Computed values

We ran hybrid DFT (HSE06) on dicopper oxide (Cu2O) (Fd-3m) and found that its computed E_gap is 2.65 eV. Experiment gives Cu2O (phase not stated) a band gap of 2.1 eV (low temperature, from exciton series, optical absorption).
We ran hybrid DFT (HSE06) on Be1 Cd1 P4 Si2 (I-4) and found that its computed E_gap is 2.05 eV.
We ran r2SCANh on yttrium sesquitelluride (Y2Te3) (Immm) and found that its computed E_gap is 1.43 eV.
When Bi6 O12 Te1 (R-3) is calculated with hybrid DFT (HSE06), the computed E_gap is 3.59 eV.
We ran hybrid DFT (HSE06) on the thallium mercury sulfide Tl2HgS4 (Pnma) and found that its computed E_gap is 0.00 eV.
When TiTaRe2 (R-3m) is calculated with DFT (r2SCAN), the computed E_gap is 0.00 eV.
When α-chromium metal (no spin) is calculated with DFT (r2SCAN), the computed E_gap is 0.00 eV. In the lab, Cr (bcc, Im-3m) shows a band gap of 0 eV (a metal, no gap).
When the magnesium titanium nitride MgTi4N4 (I4/mmm) is calculated with DFT (PBEsol), the computed E_gap is 0.00 eV.
When RaTcO3 (Pm-3m) is calculated with hybrid DFT (HSE06), the computed E_gap is 2.64 eV.
We ran r2SCANh on aluminium perrhenate (AlRe3O12) (Ia-3) and found that its computed E_gap is 5.51 eV.
We ran hybrid DFT (HSE06) on carborundum (SiC) (P63) and found that its computed E_gap is 3.28 eV. In experiments on SiC (4H, P63mc), the band gap is 3.2 eV (298 K).
When the lithium ruthenium oxide LiRuO3 (R3c) is calculated with DFT (r2SCAN), the computed E_gap is 0.43 eV.
When the zirconium lead telluride Zr5Pb2Te (Cmcm) is calculated with r2SCAN+rVV10, the computed E_gap is 0.00 eV.
We ran hybrid DFT (HSE06) on CuNOF4 (P-1) and found that its computed E_gap is 3.47 eV.
When TiO(SeO3) (C2/m) is calculated with hybrid DFT (HSE06), the computed E_gap is 3.60 eV.
We ran r2SCANh on the barium strontium titanium oxide BaSr7Ti8O24 (Pm-3m) and found that its computed E_gap is 3.09 eV.